Simulation summary

Within HSE06, BaSrBi10 (C2/m) (+6.75% shear strain between [010] and [100]) (remark: doubtful) is found to have a strain energy of 4.901 meV per atom.